Calculated properties

gaseous FeCpH(CO)2⁻ (doublet, anion of: dicarbonyl(cyclopentadienyl)hydridoiron) was studied in ωB97X-D3(BJ), where its smallest ∠(C–Fe–H) equals 84 °, its maximum C-Fe-H angle equals 85 ° and its angle at Fe between the Cp ring center and H equals 123 °.